DFT results

Crystal, Symmetry, Functional, Result
cubic MnFeCoSb, "F-43m, no. 216", DFT (r2SCAN), mean net atomic charge of Mn from Bader analysis 0.56 e; mean net atomic charge of Fe from Bader analysis -0.18 e; mean net atomic charge of Co from Bader analysis -0.31 e; mean net atomic charge of Sb from Bader analysis -0.07 e
orthorhombic Bi2InTaO7, "Imma, no. 74", DFT (r2SCAN), mean net atomic charge of Bi from Bader analysis 2.01 e; mean net atomic charge of In from Bader analysis 1.99 e; mean net atomic charge of Ta from Bader analysis 3.05 e; mean net atomic charge of O from Bader analysis -1.29 e
monoclinic BaGeTe2, "C2/c, no. 15", r²SCAN+rVV10, mean energy of the filled tellurium 5s states measured from the valence band edge -10.26 eV; Te 5p orbital occupancy per atom 4.8; mean energy of the filled tellurium 5p states measured from the valence band edge -1.66 eV
tetragonal Ba2MgAg4Ga3, "P-4m2, no. 115", DFT (r2SCAN), "intraband plasma frequency 3.98 eV; vF,rms 4.54 ×10⁵ m/s; figure of merit ρ0λ 15.4 ×10⁻¹⁶ Ω m²; smallest principal plasma frequency 3.27 eV; highest plasma frequency ωp in any direction 4.29 eV; ρ0λ along the best axis 12.9 ×10⁻¹⁶ Ω m²"